- surface obtained by adding 16.7 N atoms per nm² to bare Cu(110), recoil ejection of N from the surface, 6.146 eV N recoil perpendicular to and away from the surface, site 0.05 Å below the outermost atom, 4 N–Cu surface bonds, cell area 0.72 nm², 0 K, one run: r2SCAN molecular dynamics elevation of N relative to its starting height at an elapsed time of 102.19 fs 3.54 Å